DFT results

HgBe3Te4 [I-42m]; HSEsol; calculated electronic band gap: 1.89 eV